First-principles data

A Ga atom (bonded to 5 O; 2.40 Å from the defect) at interstitial H (charge -1; as a hydroxyl; nearest metals Zn at 2.4 Å, Ga at 2.4 Å, Ga at 2.9 Å, Ga at 3.1 Å and Ga at 3.6 Å) in amorphous Ga-Zn mixed oxide with a molar Ga-to-Zn ratio of 5:1 was studied in HSE06 on r2SCAN geometries (remark: such values missed their lab check; a learned potential made the glass; metals trap two of the electrons, and in HSE06 such forms are almost never as stable as charge +1; includes a lasting rearrangement of the glass), where its ⁷¹Ga NMR quadrupolar coupling parameter C_Q equals -10.3 MHz.
A Ga atom (bonded to 4 O; 3.94 Å from the defect) at interstitial H (charge -1; as H on metal; nearest metals Zn at 1.7 Å, Zn at 1.9 Å, Ga at 2.4 Å, Ga at 3.2 Å and Zn at 3.3 Å) in amorphous Ga-Zn mixed oxide with a molar Ga-to-Zn ratio of 1:1 was studied in HSE06 on r2SCAN geometries (remark: such values missed their lab check; a learned potential made the glass; usually not the lowest form at this charge), where its ⁷¹Ga NMR quadrupolar coupling parameter C_Q equals -21.2 MHz.
Within r²SCAN, a Ga atom (bonded to 4 O at 1.81 to 1.91 Å) in a-InGaZnO (In:Ga:Zn = 3:1:1) (quenched structure 3, no defects) (remark: such values missed their lab check; a learned potential made the glass) is found to have a ⁷¹Ga NMR quadrupolar coupling parameter C_Q of 16.6 MHz and an asymmetry parameter of the nuclear quadrupole interaction of 0.58.
A Ga atom (bonded to 4 O; 3.65 Å from the defect) at an O vacancy holding one H (charge +1; as H on metal; the missing O was bonded to 1 In, 1 Ga and 2 Zn; nearest metals Ga at 1.9 Å, In at 2.2 Å, Zn at 2.3 Å, Zn at 2.5 Å and Zn at 3.6 Å) in a-InGaZnO₄ obtained at a quenching rate of 270 K ps⁻¹ was studied in LAK on r2SCAN geometries (remark: such values missed their lab check; a learned potential made the glass; includes a lasting rearrangement of the glass), where its ⁷¹Ga NMR quadrupolar coupling parameter C_Q equals -16.0 MHz.